First-principles data

RPBE predicts that MnFeNi2 [P4/mmm] (-3% biaxial strain in the (001) plane, other dimensions held) has a net magnetization of 0.0 μB per atom.
HSE06 predicts that MgCoO2 [R-3m] has a net magnetization of 0.8 μB per atom.
PBE predicts that FePt2Ni [Pmmm] has a net magnetization of 1.1 μB per atom.
PBEsol predicts that Pb2FeNbO6 [P4/mmm] has a net magnetization of 0.4 μB per atom.
HSEsol gives BaSrRu2O6 [Imm2] a net magnetization of 0.4 μB per atom.
PBE+U predicts that Pb2Ni3F10 [C2/m] has a net magnetization of 0.0 μB per atom.
PBE gives V5Hg3B [P6_3/mcm] a net magnetization of 0.0 μB per atom.
RPBE gives MnFePd3Ni3 [Amm2] (+3% biaxial strain in the (001) plane, other dimensions held) a net magnetization of 1.2 μB per atom.